DFT results

According to r2SCAN+U, NaNiSO4F (#15) has an average vibrational frequency of the sodium atoms of 168 cm^-1, an average vibrational frequency of the nickel atoms of 221 cm^-1, an average vibrational frequency of the sulfur atoms of 685 cm^-1, an average vibrational frequency of the oxygen atoms of 515 cm^-1 and an average vibrational frequency of the fluorine atoms of 338 cm^-1. At the r2SCAN+rVV10 level, AlInSe3 (#36) shows an average vibrational frequency of the indium atoms of 111 cm^-1, an average vibrational frequency of the aluminum atoms of 305 cm^-1 and an average vibrational frequency of the selenium atoms of 143 cm^-1. At the r2SCAN+rVV10 level, In5AuSe8 (#216) shows an average vibrational frequency of the gold atoms of 49 cm^-1, an average vibrational frequency of the indium atoms of 110 cm^-1 and an average vibrational frequency of the selenium atoms of 144 cm^-1. According to r2SCAN+U, Ba3Fe2O6 (I4/mmm) has an average vibrational frequency of the barium atoms of 112 cm^-1, an average vibrational frequency of the iron atoms of 248 cm^-1 and an average vibrational frequency of the oxygen atoms of 344 cm^-1. According to r²SCAN, SnHgCuAgS4 (#82) has a first moment of the normalized phonon density of states of 169 cm^-1, a Debye temperature ΘD based on the mean phonon frequency ⟨ω⟩ of 325 K, a largest frequency gap in the phonon band structure of 68 cm^-1, a zero-point energy of 31.5 meV/atom and a mass-specific isochoric heat capacity at 298 K of 0.299 J g⁻¹ K⁻¹. At the r2SCAN+rVV10 level, Ca3TeS2 (P-3m1) shows an average vibrational frequency of the calcium atoms of 178 cm^-1, an average vibrational frequency of the tellurium atoms of 105 cm^-1 and an average vibrational frequency of the sulfur atoms of 204 cm^-1. According to r²SCAN, Na2SrMgP2O8 (#15) has an average vibrational frequency of the sodium atoms of 182 cm^-1, an average vibrational frequency of the strontium atoms of 126 cm^-1, an average vibrational frequency of the magnesium atoms of 331 cm^-1, an average vibrational frequency of the phosphorus atoms of 652 cm^-1 and an average vibrational frequency of the oxygen atoms of 491 cm^-1. According to r²SCAN, Ag2PbO2 (C2/c) has an average vibrational frequency of the silver atoms of 103 cm^-1, an average vibrational frequency of the lead atoms of 87 cm^-1 and an average vibrational frequency of the oxygen atoms of 385 cm^-1. At the r²SCAN level, WYN3 (#11) shows an average vibrational frequency of the yttrium atoms of 177 cm^-1, an average vibrational frequency of the tungsten atoms of 189 cm^-1 and an average vibrational frequency of the nitrogen atoms of 533 cm^-1. According to r2SCAN+U, FeK2P2O7 (#113) has an average vibrational frequency of the potassium atoms of 130 cm^-1, an average vibrational frequency of the iron atoms of 199 cm^-1, an average vibrational frequency of the phosphorus atoms of 630 cm^-1 and an average vibrational frequency of the oxygen atoms of 497 cm^-1. At the r2SCAN+U level, USr2Rb3O6 (#12) shows an average vibrational frequency of the rubidium atoms of 90 cm^-1, an average vibrational frequency of the strontium atoms of 146 cm^-1, an average vibrational frequency of the uranium atoms of 148 cm^-1 and an average vibrational frequency of the oxygen atoms of 331 cm^-1. According to r²SCAN, alpha-AgSbS2 (#15) has an average vibrational frequency of the silver atoms of 71 cm^-1, an average vibrational frequency of the antimony atoms of 112 cm^-1 and an average vibrational frequency of the sulfur atoms of 226 cm^-1. According to r2SCAN+rVV10, SnCa3Te4 (#123) has an average vibrational frequency of the calcium atoms of 158 cm^-1, an average vibrational frequency of the tin atoms of 72 cm^-1 and an average vibrational frequency of the tellurium atoms of 89 cm^-1. According to r2SCAN+rVV10, Te4O9 (#148) has an average vibrational frequency of the tellurium atoms of 200 cm^-1 and an average vibrational frequency of the oxygen atoms of 431 cm^-1. At the r2SCAN+rVV10 level, ScNH3Br3 (#2) shows an average vibrational frequency of the scandium atoms of 220 cm^-1, an average vibrational frequency of the nitrogen atoms of 546 cm^-1, an average vibrational frequency of the hydrogen atoms of 1679 cm^-1 and an average vibrational frequency of the bromine atoms of 102 cm^-1. At the r²SCAN level, 1111-type FeCaAsF shows an average vibrational frequency of the calcium atoms of 185 cm^-1, an average vibrational frequency of the iron atoms of 194 cm^-1, an average vibrational frequency of the arsenic atoms of 167 cm^-1 and an average vibrational frequency of the fluorine atoms of 264 cm^-1. At the r2SCAN+rVV10 level, MnNa6Te4 (#186) shows an average vibrational frequency of the sodium atoms of 134 cm^-1, an average vibrational frequency of the manganese atoms of 159 cm^-1 and an average vibrational frequency of the tellurium atoms of 81 cm^-1. According to r²SCAN, MnMg2N2 (#12) has an average vibrational frequency of the magnesium atoms of 309 cm^-1, an average vibrational frequency of the manganese atoms of 224 cm^-1 and an average vibrational frequency of the nitrogen atoms of 501 cm^-1. At the r2SCAN+U level, NiCo2SiO4 (Cm) shows a first moment of the normalized phonon density of states of 379 cm^-1, a Debye temperature ΘD based on the mean phonon frequency ⟨ω⟩ of 727 K, a largest frequency gap in the phonon band structure of 266 cm^-1, a zero-point energy of 70.5 meV/atom and a mass-specific isochoric heat capacity at 298 K of 0.553 J g⁻¹ K⁻¹. According to r²SCAN, RbAsO2 (#57) has an average vibrational frequency of the rubidium atoms of 87 cm^-1, an average vibrational frequency of the arsenic atoms of 221 cm^-1 and an average vibrational frequency of the oxygen atoms of 395 cm^-1. At the r2SCAN+U level, AgCrF4 (P21/c) shows an average vibrational frequency of the silver atoms of 73 cm^-1, an average vibrational frequency of the chromium atoms of 336 cm^-1 and an average vibrational frequency of the fluorine atoms of 305 cm^-1. According to r2SCAN+rVV10, C10H12FeN6O2PdS4 (#2) has an average vibrational frequency of the sulfur atoms of 261 cm^-1. According to r²SCAN, Nb2PdO6 (#15) has an average vibrational frequency of the palladium atoms of 187 cm^-1, an average vibrational frequency of the niobium atoms of 243 cm^-1 and an average vibrational frequency of the oxygen atoms of 438 cm^-1. According to r²SCAN, In2Ca (#194) has an average vibrational frequency of the calcium atoms of 151 cm^-1 and an average vibrational frequency of the indium atoms of 105 cm^-1. According to r²SCAN, PdK2F4 (#12) has an average vibrational frequency of the potassium atoms of 135 cm^-1, an average vibrational frequency of the palladium atoms of 184 cm^-1 and an average vibrational frequency of the fluorine atoms of 274 cm^-1. According to r2SCAN+U+rVV10, α-VO5S (#85) has an average vibrational frequency of the vanadium atoms of 332 cm^-1, an average vibrational frequency of the sulfur atoms of 689 cm^-1 and an average vibrational frequency of the oxygen atoms of 524 cm^-1. According to r2SCAN+rVV10, La3CuGeSe7 (P63) has an average vibrational frequency of the lanthanum atoms of 106 cm^-1, an average vibrational frequency of the copper atoms of 133 cm^-1, an average vibrational frequency of the germanium atoms of 205 cm^-1 and an average vibrational frequency of the selenium atoms of 142 cm^-1. At the r²SCAN level, VAgAsO6 (#15) shows an average vibrational frequency of the silver atoms of 140 cm^-1, an average vibrational frequency of the vanadium atoms of 309 cm^-1, an average vibrational frequency of the arsenic atoms of 278 cm^-1 and an average vibrational frequency of the oxygen atoms of 471 cm^-1. According to r2SCAN+rVV10, SnBa4Sb4 (#137) has a first moment of the normalized phonon density of states of 87 cm^-1, a Debye temperature ΘD based on the mean phonon frequency ⟨ω⟩ of 166 K, a largest frequency gap in the phonon band structure of 28 cm^-1, a zero-point energy of 16.1 meV/atom and a mass-specific isochoric heat capacity at 298 K of 0.191 J g⁻¹ K⁻¹. According to r²SCAN, Cd3PrP3 (#194) has an average vibrational frequency of the praseodymium atoms of 98 cm^-1, an average vibrational frequency of the cadmium atoms of 92 cm^-1 and an average vibrational frequency of the phosphorus atoms of 252 cm^-1. According to r²SCAN, Co2ZnTe4 (#227) has an average vibrational frequency of the zinc atoms of 137 cm^-1, an average vibrational frequency of the cobalt atoms of 221 cm^-1 and an average vibrational frequency of the tellurium atoms of 130 cm^-1. According to r²SCAN, SnCu2S2 (#6) has an average vibrational frequency of the copper atoms of 103 cm^-1, an average vibrational frequency of the tin atoms of 84 cm^-1 and an average vibrational frequency of the sulfur atoms of 228 cm^-1.